Hf(NMe2)4 adsorbed on AlN(10-10), with one NH2 on each top Al and one H on each top N, coverage 1.08 per nm², intact
functional: r2SCAN+rVV10
shortest bond from adsorbate Hf to surface N: 2.64 Å
shortest hydrogen bond (N-H···N, from the surface's H to the acceptor): 2.14 Å
largest change in Hf-N bond length on adsorption: 0.046 Å

HfH(cyclo[CCHCHCHCH])(NH) adsorbed on Hf/N-terminated HfN(100)
functional: rev-vdW-DF2
shortest bond from adsorbate Hf to surface N: 2.17 Å
shortest bond from adsorbate Hf to surface Hf: 3.06 Å
shortest bond from adsorbate C to surface Hf: 2.31 Å
shortest bond from adsorbate H to surface Hf: 2.04 Å
shortest bond from adsorbate N to surface Hf: 2.16 Å
longest Hf-C bond length within the adsorbate: 2.56 Å